With DD-PBE0 on HSE06 geometries, we obtain for C on Al's site next to Zn on Al's site in α-Al2O3 in R-3c (charge +1, spin 1/2, about C1 symmetry, nucleus: C with 3 O at 1.28 to 1.30 Å, part of the defect, 2.83 Å from the atom with the most spin) a carbon-13 contact hyperfine coupling of -0.11 MHz, a ¹³C anisotropic hyperfine parameter b (A∥ = a + 2b) of 0.83 MHz and a net spin within the atom's Voronoi cell of 0.000 electrons.
Calculations on the surface reaction CH2CNH_ads → CHCNH_ads + H_ads on single-crystal Pt(111) with harmonic transition-state theory on rev-vdW-DF2 (remark: this method missed its lab check on barriers) yield a log10 of the forward rate coefficient in s⁻¹ at 200 °C of 6.7, a log10 of the forward rate coefficient in s⁻¹ at 300 °C of 7.9, a log10 of the forward rate coefficient in s⁻¹ at 400 °C of 8.8, a log10 of the reverse rate constant in s⁻¹ at 300 °C, per site at unit coverages of 6.2 and a log10 of the probability of reaction per surface impingement from the gas at 300 °C of 0.0.
Calculations on interstitial hydrogen in amorphous indium silicon zinc oxide (In:Si:Zn = 3:1:2) (per-site values, averaged) with DD-PBE0 + transition-state theory with r2SCAN prefactors (remark: a learned potential made the glass; not checked against measurements; in r2SCAN it would probably ionise first at some sites; a larger cell would probably lower r2SCAN's barrier at some sites) yield a log10 rate constant (s⁻¹) at 100 °C for transfer of H from metal to oxygen forming OH, lowest-barrier path, charge state -1 of -0.2, a log10 rate constant (s⁻¹) at 250 °C for transfer of H from metal to oxygen forming OH, lowest-barrier path, charge state -1 of 3.6 and a log10 rate constant (s⁻¹) at 400 °C for transfer of H from metal to oxygen forming OH, lowest-barrier path, charge state -1 of 5.8.
With PBEsol ΔSCF on r2SCAN+rVV10 geometries, we obtain for a Ti atom (in C6H18N3Ti; bonded to 3 N, and to F of the surface) of reacted Ti(NMe2)4 (split into C6H18FN3Ti (with F from the slab, with no bond to the surface) and C2H6N (on Si)) on dimerized Si(100) (2×1) with a monolayer of F, one on each dimer atom (surface coverage 0.85 nm⁻²) (remark: its lab check passed, but had no case like this; its calibration, in a metal, may not carry over; other products may be lower; less sure for a transition metal in a compound) a binding energy E_b of the titanium 2p3/2 level with respect to the vacuum level of the surface without adsorbates (calibrated to one measured line) of 461.45 eV.
Calculations on Ni diffusing interstitially in HfO4Si in I41/amd, #141 (path: the lowest for long-range travel along one line, charge 0) with PBEsol (remark: not checked against measurements) yield a migration energy of 0.22 eV, a volume of migration, defined as +∂E_m/∂p of 0.0 Å³, a biaxial strain sensitivity of the activation energy for migration, (001) plane, tension positive of -20 meV/%, a min. dE_m/dε over orientations (uniaxial stress ∥ [100], tensile ε > 0) of -10 meV/% and a largest (most positive) strain coefficient of the migration energy among orientations, under uniaxial tension along [100] of -9 meV/%.
Calculations on gaseous Co(CO)2(NO)(thf) (name: dicarbonyl(nitrosyl)(tetrahydrofuran)cobalt) with G0W0@ωB97X-D3(BJ)//ωB97X-D3(BJ) (remark: not checked against measurements; spin-contaminated) yield a negative of the energy of occupied level 19 relative to vacuum, counted from the highest, degenerate levels grouped of 15.2 eV, a negative of the energy of occupied level 20 relative to vacuum, counted from the highest, degenerate levels grouped of 15.3 eV, a negative of the energy of occupied level 21 relative to vacuum, counted from the highest, degenerate levels grouped of 15.5 eV, a negative of the energy of occupied level 22 relative to vacuum, counted from the highest, degenerate levels grouped of 15.8 eV, a negative of the energy of occupied level 23 relative to vacuum, counted from the highest, degenerate levels grouped of 15.9 eV and a negative of the energy of occupied level 24 relative to vacuum, counted from the highest, degenerate levels grouped of 16.3 eV.
With r2SCAN molecular dynamics, we obtain for the recoil ejection of S from the surface of initially clean Cu(111) with 9.1 S atoms added per nm² (single trajectory, topmost S bonded to 3 Cu atoms of the slab and given 6.884 eV of kinetic energy along the outward normal, 0.66 nm² supercell, T = 0 K) a normal kinetic energy of the S atom at 8.45 fs of 5.93 eV, a normal kinetic energy of the S atom at 18.21 fs of 3.90 eV, a normal kinetic energy of the S atom at 30.67 fs of 2.14 eV, a normal kinetic energy of the S atom at 44.03 fs of 1.27 eV, a normal kinetic energy of the S atom at 68.84 fs of 0.57 eV and a normal kinetic energy of the S atom at 98.54 fs of 0.31 eV.
Calculations on gaseous (SiMe2O)3 (name: hexamethylcyclotrisiloxane) with binary-encounter-Bethe (BEB) theory on G0W0 levels//ωB97X-D3(BJ) (remark: not checked against measurements) yield a peak position of the electron-impact ionization cross section of 75 eV.
Calculations on Cu incorporated on the Y sublattice (CuY) in cubic O3Y2 (charge +1, spin 1/2, on the Y site with 6 O at a mean 2.28 Å, about C1 symmetry, nucleus: Y with 6 O at 2.21 to 2.37 Å, 2.37 Å from the atom with the most spin) with HSE06 (remark: hardly checked against measurements for such a metal; the isotropic part lacks core polarization) yield an A_iso(⁸⁹Y) of 5.00 MHz and an anisotropic ⁸⁹Y hyperfine parameter b (A∥ = a + 2b) of 0.19 MHz.
With PBEsol ΔSCF on r2SCAN+rVV10 geometries, we obtain for a Si atom (bonded to 4 Cl, and to 2 O of the surface) of intact adsorbed SiCl4 on AlN(10-10), with one OH on each top Al and one H on each top N (coverage 1.08 per nm²) (remark: its lab check passed, but had no case like this; the surface is metastable, as it has a lower form; at best metastable, as a reacted form is lower) a binding energy E_b of the silicon 2p3/2 level with respect to the vacuum level of the surface without adsorbates (calibrated to one measured line) of 107.76 eV.
With harmonic transition-state theory on optB88-vdW//rev-vdW-DF2, we obtain for H2* → 2 H* on Al/Rh-terminated RhAl(110) at 13.8 H nm⁻² precoverage (slab area 1.01 × 10⁻¹⁴ cm² per cell) (remark: the same calculation in rev-vdW-DF2 missed its lab check on clean surfaces' barriers; getting through the layer probably has a higher barrier) a log10 of the forward rate coefficient in s⁻¹ at 200 °C of 6.7, a log10 of the forward rate coefficient in s⁻¹ at 300 °C of 7.2, a log10 of the forward rate coefficient in s⁻¹ at 400 °C of 7.6, a log10 of the reverse rate constant in s⁻¹ at 300 °C, per site at unit coverages of 11.5 and a log10 of the unblocked reaction probability per gas-surface encounter at 300 °C (no blocking by the layer) of -4.0.
With r2SCAN+rVV10//rev-vdW-DF2, we obtain for the Al(C2H5)3* + NiCl2* → Al(C2H5)3Cl* + NiCl* step on the (100) surface of NiAl with Al termination (remark: the same calculation in rev-vdW-DF2 missed its lab check; close to its periodic image, so may depend on the cell's size; the barrier may be far too high, as the path may not begin at the reactant's lowest pose; only an estimate, as no saddle converged) an activation barrier with respect to the separately adsorbed reactants of 0.46 eV.